crystal & symmetry & case & theory & remark & result \\
\hline
sapphire (aluminum oxide) & - & Ge_Al center, [defect] = 1×10²⁰ cm⁻³, q = +1, ignoring scattering from mobile carriers & PBEsol (partly with r2SCAN force constants) + T-matrix and Boltzmann transport & the same calculation in r2SCAN missed its lab check on dopants that give free carriers; the defect's scattering is probably a little low & lattice thermal conductivity at 300 K (perpendicular to c) 31.7 W/(m K); lattice thermal conductivity at 300 K (along c) 31.8 W/(m K) \\
4H-silicon carbide & - & Nb_C center, 4H structure, niobium relaxes away from the quasi-cubic carbon site, net charge +1, ignoring scattering by free carriers, mean over all directions & r2SCAN + T-matrix and Boltzmann transport & this method missed its lab check on dopants that give free carriers; the defect's scattering is probably a little low & lattice thermal conductivity at 300 K (1e17 defects/cm³) 425 W/(m K); lattice thermal conductivity at 300 K (1e18 defects/cm³) 397 W/(m K); lattice thermal conductivity at 300 K (1e19 defects/cm³) 284 W/(m K); lattice thermal conductivity at 300 K (1e20 defects/cm³) 132 W/(m K) \\
BN & F-43m & H on N's site, charge +1, 1 unpaired electron, no free-carrier scattering, 1e20 defects/cm³ & PBEsol (partly with r2SCAN force constants) + T-matrix and Boltzmann transport & the same calculation in r2SCAN missed its lab check on dopants that give free carriers; leaves out scattering by the defect's spin or reorientation; from a small supercell, whose images affect the defect strongly & lattice thermal conductivity at 300 K (with only the defect's mass change) 754 W/(m K) \\
bixbyite In2O3 & Ia-3 & Ag on In's site, C2-symmetric In site, neutral & HSE06 (partly with r2SCAN force constants) + T-matrix and Boltzmann transport & the same calculation in r2SCAN missed its lab check; the change in the bonds probably reaches beyond the atoms calculated & lattice thermal conductivity at 300 K (1e17 defects/cm³) 12.8 W/(m K); lattice thermal conductivity at 300 K (1e18 defects/cm³) 12.7 W/(m K); lattice thermal conductivity at 300 K (1e19 defects/cm³) 12.7 W/(m K); lattice thermal conductivity at 300 K (1e20 defects/cm³) 12.2 W/(m K); lattice thermal conductivity at 300 K (1e21 defects/cm³) 9.48 W/(m K) \\
C & Fd-3m & interstitial Zn, charge -1, 1 unpaired electron, no free-carrier scattering & r2SCAN + T-matrix and Boltzmann transport & this method missed its lab check on dopants that give free carriers; leaves out scattering by the defect's spin or reorientation & lattice thermal conductivity at 300 K (1e17 defects/cm³) 2310 W/(m K); lattice thermal conductivity at 300 K (1e18 defects/cm³) 2110 W/(m K); lattice thermal conductivity at 300 K (1e19 defects/cm³) 1350 W/(m K); lattice thermal conductivity at 300 K (1e20 defects/cm³) 453 W/(m K) \\
diamond cubic Si & Fd-3m & Zn on Si's site, neutral, 2 unpaired electrons, 1e20 defects/cm³ & PBEsol (partly with r2SCAN force constants) + T-matrix and Boltzmann transport & the same calculation in r2SCAN missed its lab check; leaves out scattering by the defect's spin or reorientation; rough, as its electronic state depends on the k-points & lattice thermal conductivity at 300 K (free paths limited by boundaries to 20 nm) 10.8 W/(m K); lattice thermal conductivity at 300 K (free paths limited by boundaries to 100 nm) 19.0 W/(m K); lattice thermal conductivity at 300 K (free paths limited by boundaries to 1000 nm) 29.9 W/(m K) \\
indium arsenide (InAs) & - & Ta_In center, q = +2, no scattering by free electrons or holes & HSE06 (partly with r2SCAN force constants) + T-matrix and Boltzmann transport & the same calculation in r2SCAN missed its lab check on dopants that give free carriers; the defect's scattering is probably a little low; the change in the bonds probably reaches beyond the atoms calculated; from a small supercell, whose images affect the defect strongly & lattice thermal conductivity at 300 K (1e17 defects/cm³) 27.2 W/(m K); lattice thermal conductivity at 300 K (1e18 defects/cm³) 26.8 W/(m K); lattice thermal conductivity at 300 K (1e19 defects/cm³) 23.9 W/(m K); lattice thermal conductivity at 300 K (1e20 defects/cm³) 14.0 W/(m K); lattice thermal conductivity at 300 K (1e21 defects/cm³) 5.78 W/(m K) \\
gallium nitride (GaN) & - & Fe_Ga center, orientation-averaged, defect charge +1, spin moment 4 μ_B, concentration 1·10²⁰ cm⁻³, neglecting scattering by free electrons and holes & PBEsol (partly with r2SCAN force constants) + T-matrix and Boltzmann transport & the same calculation in r2SCAN missed its lab check on dopants that give free carriers; leaves out scattering by the defect's spin or reorientation; from a small supercell, whose images affect the defect strongly; sensitive to a small gap between the defect's levels & lattice thermal conductivity at 300 K (with only the defect's mass change) 208 W/(m K) \\